First-principles data

compound & system & functional & remark & result \\
\hline
AlH2I(ads) → AlHI(ads) + H(ads) on Al-terminated Ni2Al3(10-11) & - & r²SCAN+rVV10//rev-vdW-DF2 & the same calculation in rev-vdW-DF2 missed its lab check & reaction barrier measured from the adsorbed reactant 0.44 eV; transition-state level on the energy profile, with the gas-phase reactant as zero -2.23 eV \\
reaction Rh(cod)(Cp)* → Rh(Cp)* + cod* on Rh(211) & cod: 1,5-cyclooctadiene & r²SCAN+rVV10//rev-vdW-DF2 & the same calculation in rev-vdW-DF2 missed its lab check; an adsorbate's ring lies on the surface, and has nearly left its metal; DFT didn't follow the whole path; the slab's lower magnetic state isn't used & reaction barrier measured from the adsorbed reactant 0.47 eV \\
Ni(CH2CHCH2)2* → Ni(CH2CHCH2)(CH2CCH2)* + H* on Si-terminated NiSi2(111) with 15.6 Si/nm² preadsorbed & 1.15 nm² surface supercell & rev-vdW-DF2 & this method missed its lab check on clean surfaces' barriers; the barrier may be too low, as DFT didn't follow the whole path & reaction barrier measured from the adsorbed reactant 1.87 eV; transition-state level on the energy profile, with the gas-phase reactant as zero -0.10 eV; TS energy shift, covered minus clean surface, gas-referenced 1.37 eV \\
splitting of an acac ligand from adsorbed Mo(acac)3, giving adsorbed Mo(acac)2 and co-adsorbed acac, on the molybdenum (110) surface precovered with 4.6 CH3 per square nanometre & 1.75 nm² cell, acac: acetylacetonate & rev-vdW-DF2 & this method missed its lab check on clean surfaces' barriers & reaction barrier measured from the adsorbed reactant 1.49 eV \\
AlH(CH3)2* → Al(CH3)2* + H* on Al-terminated RuAl(100) with 14.9 Al/nm² preadsorbed & 1.07 nm² surface supercell & optB88-vdW//rev-vdW-DF2 & the same calculation in rev-vdW-DF2 missed its lab check on clean surfaces' barriers; the barrier may be too high, as the path starts above the reactants' lowest state; the layer is metastable & reaction barrier measured from the adsorbed reactant 0.39 eV; reverse reaction barrier with respect to separately adsorbed products 0.27 eV; transition-state level on the energy profile, with the gas-phase reactant as zero -1.12 eV; TS energy shift, covered minus clean surface, gas-referenced -0.19 eV \\
CH3OH* → CH2OH* + H* on Cp-precovered Ir(211) (1.6 Cp/nm²) & 1.82 nm² surface supercell & RPBE//rev-vdW-DF2 & - & reaction barrier measured from the adsorbed reactant 0.53 eV; reverse reaction barrier with respect to separately adsorbed products 1.16 eV; transition-state level on the energy profile, with the gas-phase reactant as zero 0.46 eV \\
reaction Hf(NH2)Cp2* → Hf(NH2)(Cp)* + (Cp)* on Hf/N-terminated HfN(100) & - & r²SCAN+rVV10//rev-vdW-DF2 & the same calculation in rev-vdW-DF2 missed its lab check & reaction barrier measured from the adsorbed reactant 0.08 eV \\
reaction Al(C2H5)3* → Al(C2H5)2* + C2H5* on the Al/Sc termination of Al3Sc(111) precovered by Br at 6.9 per nm² & 1.16 nm² surface supercell & optB88-vdW//rev-vdW-DF2 & the same calculation in rev-vdW-DF2 missed its lab check on clean surfaces' barriers & reaction barrier measured from the adsorbed reactant 1.07 eV; transition-state level on the energy profile, with the gas-phase reactant as zero 0.25 eV \\